DFT results

Within PBEsol, a rutile cell of 8 TiO$_{2}$ formula units in which zirconium replaces 1 of the titanium atoms ((110) film at +2% biaxial strain, space group Cm, the ideal rutile cell's axes a ≤ b) (remark: the same calculation in PBEsol on the r2SCAN+rVV10 structure missed its lab check; for one orientation of the dopants) is found to have an optical permittivity along a of 6.42, an optical permittivity along b of 6.42 and an optical permittivity along c of 7.73. TiO$_{2}$:Al (rutile, 2 Al_Ti + 1 V_O in 8 f.u.) (P1 configuration, lowest in energy of those found, (101) film with in-plane lattice 50% of the way from unstrained to RuO$_{2}$-matched, ideal rutile setting) was studied in PBEsol (remark: the same calculation in PBEsol on the r2SCAN+rVV10 structure missed its lab check), where its optical permittivity along a equals 5.57, its optical permittivity along b equals 5.51 and its optical permittivity along c equals 6.48. Within PBEsol, Ca-substituted perovskite BaZrO$_{3}$ (1 Ca on Ba sites per 8 formula units) (stress-free, space group Pm, pseudocubic axes a ≤ b ≤ c) (remark: the same calculation in PBEsol on the r2SCAN+rVV10 structure missed its lab check) is found to have an optical permittivity along a of 4.88, an optical permittivity along b of 4.87 and an optical permittivity along c of 4.94. (La, Li) co-doped SrTiO$_{3}$ perovskite (1 La and 1 Li on Sr sites per 8 f.u.) (lowest arrangement found, stress-free, space group Amm2, pseudocubic axes a ≤ b ≤ c) was studied in PBEsol on r2SCAN+rVV10 geometries (remark: this method missed its lab check), where its optical permittivity along a equals 6.09, its optical permittivity along b equals 5.93 and its optical permittivity along c equals 5.93. Within LDA, a rutile cell of 8 TiO$_{2}$ formula units in which germanium replaces 1 of the titanium atoms ((110)-oriented film, in-plane lattice fixed to that of MoO$_{2}$, space group Cm (No. 8), axes as in undistorted rutile, chosen so that a ≤ b) (remark: the same calculation in PBEsol on the r2SCAN+rVV10 structure missed its lab check; for one orientation of the dopants) is found to have an optical permittivity along a of 6.13, an optical permittivity along b of 6.13 and an optical permittivity along c of 7.76. a (110) superlattice of rutile TiO2 and SiO2 (2 and 1 cation planes in turn, stress-free, space group Cmcm, the ideal rutile cell's axes a ≤ b) was studied in PBEsol on r2SCAN+rVV10 geometries (remark: this method missed its lab check; functionals give different space groups; one mode may be slightly unstable), where its optical permittivity along a equals 5.99, its optical permittivity along b equals 5.99 and its optical permittivity along c equals 7.33. a (110) superlattice of rutile TiO2 and HfO2 (1 and 1 cation planes in turn, stress-free, space group Pm, the ideal rutile cell's axes a ≤ b) was studied in PBEsol (remark: the same calculation in PBEsol on the r2SCAN+rVV10 structure missed its lab check), where its optical permittivity along a equals 5.37, its optical permittivity along b equals 5.37 and its optical permittivity along c equals 6.27. Zn-substituted perovskite SrTiO$_{3}$ (1 Zn on Sr sites per 4 formula units) (stress-free, space group Pm, pseudocubic axes a ≤ b ≤ c) was studied in PBEsol (remark: the same calculation in PBEsol on the r2SCAN+rVV10 structure missed its lab check), where its optical permittivity along a equals 6.16, its optical permittivity along b equals 5.92 and its optical permittivity along c equals 5.32. Zr-substituted perovskite CaTiO$_{3}$ (5 Zr on Ti sites per 8 formula units) (P1, one SQS, σ$_{ij}$ = 0, pseudocubic frame with a ≤ b ≤ c) was studied in LDA (remark: the same calculation in PBEsol on the r2SCAN+rVV10 structure missed its lab check), where its optical permittivity along a equals 5.04, its optical permittivity along b equals 5.16 and its optical permittivity along c equals 5.07. rutile TiO2 ((100) film clamped to the lattice of SnO2, space group Pnn2, the ideal rutile cell's axes) was studied in PBEsol (remark: the same calculation in PBEsol on the r2SCAN+rVV10 structure missed its lab check), where its optical permittivity along a equals 6.55, its optical permittivity along b equals 7.35 and its optical permittivity along c equals 6.67. Within PBEsol on r2SCAN+rVV10 geometries, NdLuO$_{3}$ perovskite (Pnma, cell relaxed at zero pressure, pseudocubic frame with a ≤ b ≤ c) (remark: this method missed its lab check) is found to have an optical permittivity along a of 4.66, an optical permittivity along b of 4.66 and an optical permittivity along c of 4.38. Within PBEsol, CaZrO$_{3}$ perovskite ((001) film at +3% biaxial strain, space group Cc, pseudocubic axes a ≤ b) (remark: the same calculation in PBEsol on the r2SCAN+rVV10 structure missed its lab check) is found to have an optical permittivity along a of 4.53, an optical permittivity along b of 4.53 and an optical permittivity along c of 4.51. perovskite SrHfO3 with 1 Sc for Hf and 1 Ta for Hf in 8 formula units (lowest arrangement found, stress-free, space group P-1, pseudocubic axes a ≤ b ≤ c) was studied in PBEsol (remark: the same calculation in PBEsol on the r2SCAN+rVV10 structure missed its lab check), where its optical permittivity along a equals 4.49, its optical permittivity along b equals 4.53 and its optical permittivity along c equals 4.53. Within PBEsol on r2SCAN+rVV10 geometries, a rutile (100) TiO$_{2}$/SnO$_{2}$ SL (stress-free P2 phase, 1/3 cation-plane repeat, a, b, c directions of ideal rutile) (remark: this method missed its lab check) is found to have an optical permittivity along a of 4.83, an optical permittivity along b of 4.84 and an optical permittivity along c of 5.34. anatase TiO$_{2}$ with 1 Ti replaced by Zn plus 1 Zn interstitial per 8 f.u. (most stable configuration found, fully relaxed cell, P1 symmetry, ideal anatase axes with a ≤ b) was studied in PBEsol (remark: the same calculation in PBEsol on the r2SCAN+rVV10 structure missed its lab check), where its optical permittivity along a equals 6.42, its optical permittivity along b equals 6.14 and its optical permittivity along c equals 5.92. Within PBEsol, RP-phase Sr$_{2}$TiO$_{4}$ ((001) film clamped to the lattice of SrVO3, space group I4/mmm, the ideal Ruddlesden-Popper cell's axes a ≤ b) (remark: the same calculation in PBEsol on the r2SCAN+rVV10 structure missed its lab check) is found to have an optical permittivity along a of 5.18, an optical permittivity along b of 5.18 and an optical permittivity along c of 4.80.